Computed values

cubic perovskite RbPaO3 was studied in DFT (r2SCAN), where its DOS effective mass md* of the conduction band equals 8.4 m_0, its effective density of states at the conduction band edge at 300 K equals 6.2e+20 cm^-3, its energy of the next conduction band above the lowest one equals 0.16 eV, its hole effective mass equals 0.78 m_0, its valence-band density-of-states effective mass equals 2.2 m_0 and its effective DOS Nv (T = 300 K) equals 8e+19 cm^-3.